DFT results

GaCoCu2Se4 (I-42m) by v2-sregTM -> net spin moment 0.3 μB per atom